Calculated properties

Formula	Case	Functional	Remark	Relative energy with respect to the wurtzite phase [meV per formula unit]
rock-salt Al0.75Sc0.25N with 6.25% Ge substitution and 2.08% compensating cation vacancies (both per cation site)	stress-free, one quasi-random Al32Sc12Ge3N48 cell	HSE06 on r2SCAN+rVV10 geometries	the same calculation in r2SCAN+rVV10 missed its lab check	188.0